aqueous cleavage of the Hf-O bond of Hf(OH)3-OAl(OH)2(H2O) (a cluster model of doped or mixed HfO2) by H2O2 (keeping its O-O bond), 3 additional explicit water molecules, 1 M etchant, pathway in which the metal first binds the incoming group by LC-ωPBE-D3(BJ)/SMD//B3LYP-D4 (remark: this method missed its lab check; includes the metal's uptake of water; the metal may hold too few waters; forms with a further bridge, which can be much lower, were left out) -> ΔG of the reactant complex vs. separated reactants (25 °C) -80.3 kJ/mol, Gibbs energy of activation Δ‡G for TS1 measured from the isolated reactants (formation of the Hf-O bond, 25 °C) -30.7 kJ/mol, Gibbs energy change at 25 °C from the separated reactants to the first intermediate (bond uncleaved, metal bearing a new group other than water) -63.9 kJ/mol, G$_{rel}$ of the 2nd TS (H transfer, 25 °C, reference: reactants at infinite separation) -55.2 kJ/mol, Gibbs energy of the 2nd intermediate with respect to the infinitely separated reactants at 25 °C (bond retained, new group other than water coordinated to the metal) -82.2 kJ/mol, Gibbs free energy of the third transition state (Hf–O bond formation with 3 H transfers) relative to the separated reactants at 25 °C -55.7 kJ/mol